{"compound": "BiGaSnTe", "space_group": "R3m", "method": "rVV10", "DOS within ~0.2 eV of EF [states/eV per atom]": 0.164, "mean magnitude of the group velocity on the Fermi surface [10⁵ m/s]": 4.335, "G_Hill [GPa]": 10.37, "Young's modulus E in the Hill approximation [GPa]": 27.42, "c11 [GPa]": 44.87, "c12 [GPa]": 18.62}
{"compound": "V-Ni compound VNi", "space_group": "P4/nmm", "system": "(110) facet, 10.4 Å film", "method": "GGA-PBEsol", "DOS within ~0.2 eV of EF [states/eV per atom]": 1.074}